DFT results

1T-platinum(IV) sulfide (P$\bar{3}$m1, trigonal), +6.75% [11$\bar{2}$0]/[0001] shear strain; r2SCAN+D3(BJ); effective mass of electrons: 0.29 m₀
VInSrBaO$_6$ (F$\bar{4}$3m, cubic); TM; effective mass of electrons: 2.13 m₀
Sc4Se3Te3 (R-3m); r2SCAN+D3(BJ); effective mass of electrons: 0.60 m₀
Sn$_2$ZrS$_3$Se$_3$ (Cm, monoclinic); r2SCAN+D3(BJ); effective mass of electrons: 0.95 m₀
H$_2$Ca$_2$O$_3$ (P$\bar{3}$m1, trigonal), +1.6% uniaxial deformation along [11$\bar{2}$0], cell otherwise fixed; GLLB-SC; effective mass of electrons: 0.58 m₀
GaS (R-3m), -1.2% uniaxial strain along [11-20]; r2SCAN+D3(BJ); effective mass of electrons: 0.51 m₀
tetraphosphorus nonasulfide (P$_4$S$_9$) (P2$_1$/c, monoclinic), +2% uniaxial deformation along [100], cell otherwise fixed; rVV10 (remark: doubtful); effective mass of electrons: 1.67 m₀
Zn3SnSe4 (I-42m); DFT (r2SCAN); effective mass of electrons: 0.35 m₀
Cd3HgS4 (Pmm2); DFT-PBEsol; effective mass of electrons: 0.07 m₀
Zn2MgPbTe4 (P3m1); DFT-PBEsol; effective mass of electrons: 0.65 m₀
C22H10Cl4N2 (P-1), at 1.5 GPa; BEEF-vdW; effective mass of electrons: 2.29 m₀
Al2SiO5 (Pnnm), at 4 GPa; DFT-PBEsol; effective mass of electrons: 0.45 m₀
ordered HfPtS$_{1.5}$Se$_{2.5}$ (P3m1, trigonal); HLE17; effective mass of electrons: 0.66 m₀
C$_{10}$H$_5$ClO$_3$ (P$\bar{1}$, triclinic), at p = 4 GPa; optB88-vdW; effective mass of electrons: 2.95 m₀
hexagonal perovskite barium nickelate, (0001) in-plane biaxial strain of +2%; DFT (r2SCAN) (remark: doubtful); effective mass of electrons: 1.63 m₀
Sr2TaNbN2O4 (P4cc), at 5 GPa; mTASK; effective mass of electrons: 0.58 m₀